Task: estimate the r2SCAN meta-GGA result for Ag₃Sc₃AlSe₈ (R-3m, No. 166).
Answer: volume-specific absorption cross-section σ_abs/V of a small sphere in H₂O (400–700 nm) 5.5 μm²/μm³ and volume-specific absorption cross-section σ_abs/V of a small sphere in H₂O (700–1350 nm) 4.0 μm²/μm³

Task: estimate the r2SCAN meta-GGA result for La₈Al₂Sn (Immm, No. 71).
Answer: bare conduction-electron plasma energy E_p 2.35 eV, lowest bulk plasmon energy 11.25 eV, −ε_1/ε_2 at 633 nm 0.40, solar absorptance α_s (opaque) 35 %, luminous transmittance of a 10 nm thick film 23 % and spectral width of the hyperbolic regime 0.00 eV

Q: What does r2SCAN+U give for Rb₂AgCeBr₆ (P2₁/c, No. 14)?
A: The magnetization M is 0.1 Bohr magnetons per atom.

Task: estimate the r2SCAN meta-GGA result for RbUIrO6 (Imma).
Answer: nearest-neighbour Ir–O distance 1.85 Å, nearest-neighbour U–O distance 2.05 Å and nearest-neighbour Rb–O distance 3.28 Å

Task: estimate the r2SCAN meta-GGA result for La₆NiIn₂ (P-62m, No. 189).
Answer: theoretical E_gap 0.0 eV

Q: What does r2SCAN meta-GGA give for Tl₂Zr₃OF₁₂ (R-3m, No. 166)?
A: The mean atoms-in-molecules (AIM) charge on Tl is 0.93 e, the mean atoms-in-molecules (AIM) charge on Zr is 2.87 e, the mean atoms-in-molecules (AIM) charge on O is -1.27 e and the mean atoms-in-molecules (AIM) charge on F is -0.77 e.

Q: What does r2SCAN meta-GGA give for Na₃Bi₂NpS₆ (C2/m, No. 12)?
A: The hole effective mass perpendicular to the ab plane is 35 mₑ.

Task: estimate the r2SCAN meta-GGA result for YPd₆Zn₅ (Cmmm, No. 65).
Answer: reflectance at 450 nm 48 %, reflectance at 550 nm 51 %, reflectance at 633 nm 59 % and reflectance at 650 nm 61 %

Q: What does r2SCAN meta-GGA give for La₃Al₅S₁₂ (Ia-3d, No. 230)?
A: The electron effective mass m* is 0.66 mₑ.

Q: What does r2SCAN meta-GGA give for La2Co2Ni (C2/m)?
A: The average atomic basin volume of lanthanum from Bader analysis is 22.5 Å3, the average atomic basin volume of cobalt from Bader analysis is 17.4 Å3 and the average atomic basin volume of nickel from Bader analysis is 18.1 Å3.

Task: estimate the r2SCAN meta-GGA result for Mg4InBi (P4/mmm).
Answer: volume-specific absorption cross-section σ_abs/V of a small sphere in H₂O (400–700 nm) 6.6 μm²/μm³ and volume-specific absorption cross-section σ_abs/V of a small sphere in H₂O (700–1350 nm) 1.3 μm²/μm³

Q: What does r2SCAN+rVV10 give for CeGdSe3 (Pnma)?
A: The E_form is -2.2 eV atom⁻¹.